Calculated properties

We ran r2SCAN+rVV10//rev-vdW-DF2 on RuF on Si-precovered Ru(0001) (15.7 Si/nm²) (in-plane cell area 1.02 nm²) (remark: the same calculation in rev-vdW-DF2 missed its lab check on clean surfaces; the layer is metastable) and found that its formation energy (reference species: Ru(s), HF(g), H₂(g)) is -1.12 eV and its ΔE_ads relative to the clean surface (positive = weaker adsorption) is -1.29 eV.
We ran rev-vdW-DF2 on TiN adsorbed on N/Ti-terminated TiN(100) (remark: this method missed its lab check) and found that its formation energy (reference species: Ti(s), NH₃(g), H₂(g)) is 1.05 eV.
When adsorbed BN on Rh(111) is calculated with r2SCAN+rVV10//rev-vdW-DF2 (remark: the same calculation in rev-vdW-DF2 missed its lab check; the slab's lower magnetic state isn't used), the reaction energy to form it from the gases BH₃, NH₃ and H₂ is -0.74 eV.
When atomic P adsorbed on Al-terminated θ-CuAl2(001) is calculated with rev-vdW-DF2 (remark: this method missed its lab check), the reaction energy of formation from gaseous PH₃ and gaseous H₂ is -1.46 eV.
We ran DD-PBE0 on N-doped amorphous In-Ga-O (one N_O, In:Ga = 1:5) (O site originally coordinated by two Ga (1.83, 1.85 Å) and one In (2.13 Å), Fermi level at the CBM, referenced to ½N₂ and ½O₂) (remark: a learned potential made the glass; not checked against measurements, and a related check on crystals missed; a single hole may be bound too weakly; one site in one model) and found that its defect formation energy, q = 0 is 4.60 eV.
When Ni(iPr-amd) adsorbed on Si-terminated NiSi2(111) (iPr-amd: N,N'-diisopropylacetamidinate) is calculated with RPBE//rev-vdW-DF2 (remark: the same calculation in rev-vdW-DF2 missed its lab check), the formation energy relative to Ni(s), CH₄(g), NH₃(g) and H₂(g) is 7.55 eV.
When TiCpCl2 adsorbed on Al-terminated Al3Ti(110) is calculated with rev-vdW-DF2 (remark: this method missed its lab check), the formation energy relative to Ti(s), CH₄(g), HCl(g) and H₂(g) is 0.77 eV.
When CCHCO adsorbed on Co(0001) is calculated with rev-vdW-DF2 (remark: this method missed its lab check), the reaction energy to form it from the gases CH₄, H₂O and H₂ is 4.09 eV.